| formula | space group | system | theory | remark | result |
|---|---|---|---|---|---|
| CsRbH2I4 | I422, No. 97 | - | r²SCAN | without LO-TO splitting | highest zone-center phonon 761 cm-1 |
| YSeF | P4/nmm, No. 129 | - | r2SCAN+D3(BJ) | - | formation energy -3.25 eV/atom |
| Ga3Al3N2As4 | P3m1, No. 156 | with the lattice vectors of In3Al3N2As4 | PBEsol | - | lowest optical phonon at the zone centre (negative if imaginary) 27.70 cm⁻¹ |
| Ni6Au3Zn2Cu | C2/m, No. 12 | - | mBEEF | - | density of states within about 0.4 eV of the Fermi level 0.610 states/eV per atom; spin polarisation near the Fermi level -57.25 %; largest spin moment on one atom 0.720 μB |
| VInO2 | R-3m | - | HISS | - | largest spin moment on one atom 1.683 μB |
| LaCu2Si2 | Fmmm, No. 69 | - | PET-OMAD-S (machine-learned potential) | - | shear modulus (Hill average) 63.66 GPa; Young's modulus (Hill average) 159.0 GPa; highest zone-centre vibration of the computed cell 374.4 cm⁻¹; Poisson's ratio (Hill average) 0.249; longitudinal speed of sound in a polycrystal 5.423 km/s; transverse speed of sound in a polycrystal 3.135 km/s |
| NaAlS2 | R-3m, No. 166 | - | AM05 | - | volume 21.3 Å³/atom |
| PdO2 | P6_3mc, No. 186 | biaxial ε∥ = +1%, (0001) plane | r2SCAN+rVV10 | - | calculated band gap 1.17 eV |